compound & symmetry & method & net moment [μB/atom] \\
\hline
orthorhombic thorium titanium nitride Th₂TiN₄ & No. 64 & r2SCAN & 0.0 \\
LiCa3PtO6 & R-3c & r2SCAN & 0.1 \\
tetragonal KSr₂Nb₃Ru₈Sn₅ & No. 123 & r2SCAN & 0.0 \\
monoclinic Pt-Cu-Al compound Pt₄CuAl & No. 11 & r2SCAN & 0.0 \\
monoclinic Hf₃AsN₃ & No. 12 & r2SCAN & 0.0 \\
La4GaTe3 & P2/c & r²SCAN+rVV10 & 0.0 \\
tetragonal Li₂TiGeO₅ & No. 129 & r²SCAN+rVV10 & 0.0 \\
cubic Cu-Ga compound Cu₃Ga & No. 225 & r2SCAN & 0.0 \\